{"formula": "Li5NdB16O28", "sg": "P1", "xc": "r2SCAN", "ρ [g/cm³]": 2.75, "energy relative to competing phases [meV per atom]": 35}